DFT results

Nb2P5 [Pnma] / PBE / largest Nb–ligand distance in the first coordination shell 3.002 angstrom